| crystal | space group | system | functional | remark | result |
|---|---|---|---|---|---|
| Cl4Cs6O | R-3c, No. 167 | +1.6% uniaxial strain along [11-20], other dimensions held | PET-OMAD-S (machine-learned potential) | - | energy difference ΔE with respect to the unstrained lattice 0.593 meV/atom; applied uniaxial stress (σ > 0 for tension) 0.310 GPa |
| Cd3Se2Te | P3m1, No. 156 | +1.5% uniaxial strain along [0001] | bond-order (force field) | - | energy difference ΔE with respect to the unstrained lattice 1.257 meV/atom; applied uniaxial stress (σ > 0 for tension) 0.867 GPa |
| ordered AlAs0.5Sb0.5 | Pmn2_1, No. 31 | -4.5% uniaxial strain along [010] | MACE-MPA-0 (machine-learned potential) | - | energy difference ΔE with respect to the unstrained lattice 14.30 meV/atom; applied uniaxial stress (σ > 0 for tension) -3.872 GPa |
| ordered ZnIn0.5Al1.5O4 | Cm, No. 8 | +2% uniaxial strain along [100], other dimensions held | PBEsol+D3(BJ) | - | energy difference ΔE with respect to the unstrained lattice 4.257 meV/atom; applied uniaxial stress (σ > 0 for tension) 6.395 GPa |
| CGe4Si3 | Cm, No. 8 | -3.6% biaxial strain in the (001) plane | r²SCAN | doubtful | energy difference ΔE with respect to the unstrained lattice 31.16 meV/atom |
| ordered HgS0.5Te0.5 | P-4m2, No. 115 | +0.5% uniaxial strain along [001] | Stillinger-Weber (force field) | - | energy difference ΔE with respect to the unstrained lattice 0.074 meV/atom; applied uniaxial stress (σ > 0 for tension) 0.164 GPa |
| NaSb | P2_1/c, No. 14 | -0.8% biaxial strain in the (100) plane | PET-MAD-S 1.6+D3(BJ) (machine-learned potential) | - | energy difference ΔE with respect to the unstrained lattice 0.640 meV/atom; average in-plane normal stress (+ tensile, − compressive) -0.460 GPa |
| HfO2 (hafnium oxide) | Pbca, No. 61 | +2.4% biaxial strain in the (001) plane | GGA-PBE | doubtful | energy difference ΔE with respect to the unstrained lattice 17.16 meV/atom |
| Mg3Pb5S7Se | R3m, No. 160 | +0.8% biaxial strain in the (0001) plane | r²SCAN | - | energy difference ΔE with respect to the unstrained lattice 0.861 meV/atom; average in-plane normal stress (+ tensile, − compressive) 0.776 GPa |
| ordered In0.25Ga0.375Al0.375N | Cm, No. 8 | +1% uniaxial strain along [001] | SevenNet-0 (machine-learned potential) | - | energy difference ΔE with respect to the unstrained lattice 0.884 meV/atom; applied uniaxial stress (σ > 0 for tension) 2.308 GPa |
| ordered Cd0.5Zn0.5S0.5Se0.5 | P3m1, No. 156 | -1.2% biaxial strain in the (0001) plane | Stillinger-Weber (force field) | - | energy difference ΔE with respect to the unstrained lattice 2.906 meV/atom; average in-plane normal stress (+ tensile, − compressive) -1.634 GPa |
| GeMoS8Y2 | I-4m2, No. 119 | -3% biaxial strain in the (001) plane, other dimensions held | PET-OMat-S (machine-learned potential) | - | energy difference ΔE with respect to the unstrained lattice 16.18 meV/atom; average in-plane normal stress (+ tensile, − compressive) -3.784 GPa |
| BaTe2 (barium ditelluride) | I4/mcm, No. 140 | +2% biaxial strain in the (001) plane | PET-OMAD-S (machine-learned potential) | - | energy difference ΔE with respect to the unstrained lattice 5.224 meV/atom; average in-plane normal stress (+ tensile, − compressive) 1.119 GPa |
| Pb3Se2Sn2Te3 | I4mm, No. 107 | +3% uniaxial strain along [110], other dimensions held | PET-MAD-S 1.6 (machine-learned potential) | - | energy difference ΔE with respect to the unstrained lattice 8.318 meV/atom; applied uniaxial stress (σ > 0 for tension) 2.629 GPa |
| SiO2 (silica) | P6_322, No. 182 | -1.2% biaxial strain in the (0001) plane | Tersoff (force field) | - | energy difference ΔE with respect to the unstrained lattice 1.779 meV/atom; average in-plane normal stress (+ tensile, − compressive) -1.455 GPa |
| Ge7Si4Sn3 | R3m, No. 160 | +1% biaxial strain in the (0001) plane | r²SCAN | - | energy difference ΔE with respect to the unstrained lattice 2.314 meV/atom; average in-plane normal stress (+ tensile, − compressive) 1.511 GPa |
| 2H-gallium phosphide | - | +3.6% shear strain between [0001] and [11-20] | GGA-PBEsol | - | energy difference ΔE with respect to the unstrained lattice 3.457 meV/atom; τ_shear 1.531 GPa |
| C4Si2TaTi | P3m1, No. 156 | +1.5% uniaxial strain along [0001] | MACE-MPA-0 (machine-learned potential) | - | energy difference ΔE with respect to the unstrained lattice 2.566 meV/atom; applied uniaxial stress (σ > 0 for tension) 4.496 GPa |
| MgZnGe2O6 | R3 | -1.2% uniaxial strain along [11-20] | MACE-MPA-0 (machine-learned potential) | - | energy difference ΔE with respect to the unstrained lattice 1.159 meV/atom; applied uniaxial stress (σ > 0 for tension) -3.026 GPa |
| Ge2SbScTe5 | P3m1, No. 156 | +1.2% biaxial strain in the (0001) plane | DFT-LDA | - | energy difference ΔE with respect to the unstrained lattice 2.277 meV/atom; average in-plane normal stress (+ tensile, − compressive) 1.082 GPa |
| breithauptite (nickel antimonide) | - | +2% biaxial strain in the (0001) plane | MACE-MPA-0 (machine-learned potential) | - | energy difference ΔE with respect to the unstrained lattice 9.877 meV/atom; average in-plane normal stress (+ tensile, − compressive) 4.322 GPa |
| ordered Ge1.5Si1.5N4 | Cc, No. 9 | +3% biaxial strain in the (010) plane, other dimensions held | GGA-PBE | - | energy difference ΔE with respect to the unstrained lattice 28.33 meV/atom; average in-plane normal stress (+ tensile, − compressive) 12.21 GPa |
| HfO9Pb3Zr2 | P3m1, No. 156 | +1.5% biaxial strain in the (0001) plane | SevenNet-l3i5 (machine-learned potential) | - | energy difference ΔE with respect to the unstrained lattice 4.999 meV/atom; average in-plane normal stress (+ tensile, − compressive) 3.506 GPa |
| MnTe (manganese telluride) | P6_3/mmc, No. 194 | +2.4% biaxial strain in the (0001) plane | PET-OMat-S (machine-learned potential) | doubtful: it relaxed to a cell whose proportions differ from the given one's by over 8% | energy difference ΔE with respect to the unstrained lattice 7.757 meV/atom; average in-plane normal stress (+ tensile, − compressive) 1.999 GPa |
| ordered Mg0.25Zn0.75O | Cm, No. 8 | +1% uniaxial strain along [001], other dimensions held | SevenNet-l3i5 (machine-learned potential) | - | energy difference ΔE with respect to the unstrained lattice 0.709 meV/atom; applied uniaxial stress (σ > 0 for tension) 1.829 GPa |
| Au2Mn | I4/mmm, No. 139 | +2.4% biaxial strain in the (001) plane | PET-OMat-S (machine-learned potential) | - | energy difference ΔE with respect to the unstrained lattice 6.749 meV/atom; average in-plane normal stress (+ tensile, − compressive) 2.717 GPa |
| InTaAs2Cl2 | Pm | -0.8% biaxial strain in the (001) plane | optB88-vdW | - | energy difference ΔE with respect to the unstrained lattice 0.584 meV/atom; average in-plane normal stress (+ tensile, − compressive) -0.453 GPa |
| WC-type NbN | P-6m2 | +0.5% biaxial strain in the (0001) plane | PET-MAD-S 1.6 (machine-learned potential) | - | energy difference ΔE with respect to the unstrained lattice 0.985 meV/atom; average in-plane normal stress (+ tensile, − compressive) 2.878 GPa |
| B1 silicon carbide | - | +1% biaxial strain in the (001) plane | PET-OMat-S (machine-learned potential) | - | energy difference ΔE with respect to the unstrained lattice 2.537 meV/atom; average in-plane normal stress (+ tensile, − compressive) 4.624 GPa |
| 4H-Ge | P63/mmc | +3.6% shear strain between [1-100] and [11-20] | r²SCAN | - | energy difference ΔE with respect to the unstrained lattice 5.261 meV/atom; τ_shear 2.049 GPa |
| ordered CdS0.5Se0.5 | P-4m2, No. 115 | -2% uniaxial strain along [100] | GGA-PBEsol | - | energy difference ΔE with respect to the unstrained lattice 2.259 meV/atom; applied uniaxial stress (σ > 0 for tension) -1.006 GPa |
| Cd2STe | R3m | +2% uniaxial strain along [1-100] | PET-MAD-S 1.6+D3(BJ) (machine-learned potential) | - | energy difference ΔE with respect to the unstrained lattice 1.553 meV/atom; applied uniaxial stress (σ > 0 for tension) 0.828 GPa |